DFT results

reaction in which aqueous acid, as H3O⁺, hydrolyzes the Zr–N bond of a ZrF3-NHZr(OH)3 cluster mimicking an oxidized zirconium nitride surface, 3 more waters included explicitly, 1 mol dm⁻³ etchant, proceeds by hydrolysis by ωB97M-V/C-PCM//B3LYP-D4 (remark: this method missed its lab check; the change with temperature is unreliable; the metal has fewer neighbors than in many solids, so may react far more easily than its film; the metal may hold too few waters; ωB97M-V's barriers on metals are below measured ones; forms with a further bridge, which can be much lower, were left out) -> log10 of the reaction rate per bond in 1/s from the Eyring equation at 80 °C with 1 M etchant 4.6, log10 of the reaction rate per bond in 1/s from the Eyring equation at 160 °C with 1 M etchant 6.1
aqueous cleavage of the Si-As bond of Si(OH)3-AsH2 (a cluster model of arsenic-doped silicon) by F⁻, extra explicit waters: 3, etchant: 1 M, mechanism: associative by ωB97M-V/C-PCM//B3LYP-D4 (remark: this method missed its lab check; the change with temperature is unreliable) -> log10 of the reaction rate per bond in 1/s from the Eyring equation at 80 °C with 1 M etchant 6.0
hydrolytic cleavage of the silicon–oxygen bond of the SiO2 model compound Si(OSiH3)2(OH)-OSiH3 by H3O⁺ in aqueous acid, extra explicit waters: 3, etchant: 1 M, mechanism: associative by r²SCAN-D4/SMD//B3LYP-D4 (remark: this method missed its lab check; the change with temperature is unreliable; probably too high, as the hydronium must stay beside the bond) -> log10 of the reaction rate per bond in 1/s from the Eyring equation at 80 °C with 1 M etchant -1.5, log10 of the reaction rate per bond in 1/s from the Eyring equation at 160 °C with 1 M etchant -0.8
aqueous cleavage of the Si-H bond of Si(OSiH3)3-H (a cluster model of silicon's native oxide) by HF2⁻ with NH4⁺, 3 more waters included explicitly, 1 mol dm⁻³ etchant with its components already associated, proceeds associatively by PBE0-D3(BJ)/SMD//B3LYP-D4 (remark: this method missed its lab check; the change with temperature is unreliable) -> log₁₀(k_TST/s⁻¹) per bond (80 °C, [preassociated etchant] = 1 M) -0.1